When a shorted capacitor of wurtzite Al0.67Sc0.33N (0001) between Ti-ended TiN(111) electrodes (16 cation planes thick, ordered alloy with zigzag chains of the rarer cation, rock-salt TiN strained to fit the film, abrupt single-domain model, planes counted from the interface that the polarization points away from) is calculated with r2SCAN+rVV10 (remark: not checked against measurements; the electrode is strained by up to 5.6%), the mean Bader charge per cation in cation plane 13 is 2.23 e, the mean Bader charge per cation in cation plane 14 is 2.23 e, the mean Bader charge per cation in cation plane 15 is 2.23 e and the mean Bader charge per cation in cation plane 16 is 1.75 e.
When a short-circuited thin-film capacitor of (001)-oriented P4mm PbTiO₃ contacted by the SrO planes of two SrRuO₃(001) electrodes (17 cation planes thick, ending in TiO2, cubic perovskite SrRuO3 strained to fit the film, abrupt single-domain model, with Al in place of all the outermost cations at its top interface, polarized toward the top interface, planes counted from the interface that the polarization points away from) is calculated with r2SCAN+rVV10 (remark: not checked against measurements), the mean Bader charge per cation in cation plane 13 is 2.30 e, the mean Bader charge per cation in cation plane 14 is 1.43 e, the mean Bader charge per cation in cation plane 15 is 2.31 e, the mean Bader charge per cation in cation plane 16 is 1.39 e and the mean Bader charge per cation in cation plane 17 is 2.52 e.
We ran r2SCAN+rVV10 on a shorted capacitor of tetragonal (P4mm) PbTiO3 (001) between Pt(001) electrodes (16 cation planes thick, ending in TiO2 below and PbO above, fcc Pt strained to fit the film, abrupt single-domain model, polarized toward the top interface, planes counted from the interface that the polarization points away from) (remark: not checked against measurements) and found that its mean Bader charge per cation in cation plane 13 is 2.28 e, its mean Bader charge per cation in cation plane 14 is 1.43 e, its mean Bader charge per cation in cation plane 15 is 2.28 e and its mean Bader charge per cation in cation plane 16 is 1.15 e.
When a short-circuited capacitor of tetragonal P4mm KNbO₃(001) with Ru-terminated RuAl(001) electrodes (17 cation planes thick, ending in NbO2, CsCl-type RuAl strained to fit the film, abrupt single-domain model, planes counted from the interface that the polarization points away from) is calculated with r2SCAN+rVV10 (remark: not checked against measurements; the electrode is strained by up to 5.8%), the mean Bader charge per cation in cation plane 13 is 2.86 e, the mean Bader charge per cation in cation plane 14 is 0.83 e, the mean Bader charge per cation in cation plane 15 is 2.85 e, the mean Bader charge per cation in cation plane 16 is 0.83 e and the mean Bader charge per cation in cation plane 17 is 2.38 e.
When a short-circuited Rh(001)/BaTiO₃(001)/Rh(001) capacitor with a tetragonal P4mm film (17 cation planes thick, ending in BaO, fcc Rh strained to fit the film, abrupt single-domain model, planes counted from the interface that the polarization points away from) is calculated with r2SCAN+rVV10 (remark: not checked against measurements), the mean Bader charge per cation in cation plane 13 is 1.56 e, the mean Bader charge per cation in cation plane 14 is 2.28 e, the mean Bader charge per cation in cation plane 15 is 1.57 e, the mean Bader charge per cation in cation plane 16 is 2.27 e and the mean Bader charge per cation in cation plane 17 is 1.52 e.
We ran r2SCAN+rVV10 on a shorted capacitor of tetragonal (P4mm) BaTiO3 (001) between TiC(001) electrodes (16 cation planes thick, ending in TiO2 below and BaO above, rock-salt TiC strained to fit the film, abrupt single-domain model, polarized toward the top interface, planes counted from the interface that the polarization points away from) (remark: not checked against measurements; the electrode is strained by up to 8.2%) and found that its mean Bader charge per cation in cation plane 13 is 2.29 e, its mean Bader charge per cation in cation plane 14 is 1.56 e, its mean Bader charge per cation in cation plane 15 is 2.27 e and its mean Bader charge per cation in cation plane 16 is 1.53 e.
When a shorted capacitor of tetragonal (P4mm) BaTiO3 (001) between TiN(001) electrodes (17 cation planes thick, ending in BaO, rock-salt TiN strained to fit the film, abrupt single-domain model, planes counted from the interface that the polarization points away from) is calculated with r2SCAN+rVV10 (remark: not checked against measurements; the electrode is strained by up to 6.1%), the mean Bader charge per cation in cation plane 13 is 1.56 e, the mean Bader charge per cation in cation plane 14 is 2.28 e, the mean Bader charge per cation in cation plane 15 is 1.56 e, the mean Bader charge per cation in cation plane 16 is 2.26 e and the mean Bader charge per cation in cation plane 17 is 1.53 e.
When a short-circuited Au(001)/BaTiO₃(001)/Au(001) capacitor with a tetragonal P4mm film (16 cation planes thick, ending in TiO2 below and BaO above, fcc Au strained to fit the film, abrupt single-domain model, polarized toward the top interface, planes counted from the interface that the polarization points away from) is calculated with r2SCAN+rVV10 (remark: not checked against measurements), the mean Bader charge per cation in cation plane 13 is 2.29 e, the mean Bader charge per cation in cation plane 14 is 1.57 e, the mean Bader charge per cation in cation plane 15 is 2.28 e and the mean Bader charge per cation in cation plane 16 is 1.56 e.